Computed values

scalar-relativistic ωB97M-V gives the Fe + Rh system (two neutral atoms in free space) (lowest-lying state found, measured from the free-atom dissociation limit) (remark: not checked against measurements) an interaction energy at a separation of 2 Å of -1.379 eV. transition-state theory on r2SCAN+rVV10 (no better than guessing on published processes) predicts that the initial uptake of (cyclopentadienyl)tris(dimethylamido)hafnium after the inhibitor benzotriazole (100 Pa; a layer with a one-molecule gap in each cell wherever it stays) on bare copper(111) versus amorphous SiO₂, OH coverage 4.1 nm⁻² (P_prec = 10 Pa) (remark: this method missed its lab check on sticking probabilities; first steps on ideal surfaces, not a film's selectivity; one patch of a glass that a learned potential made; the slab has a lower form; this approach missed its lab check on selectivity; uptake on Cu(111) is rough; uptake on SiO2 is rough) has a log10 of the Cu(111)/SiO₂ uptake rate ratio at 150 °C of -23.1, a log10 of the Cu(111)/SiO₂ uptake rate ratio at 250 °C of -18.6 and a log10 of the Cu(111)/SiO₂ uptake rate ratio at 350 °C of -15.2.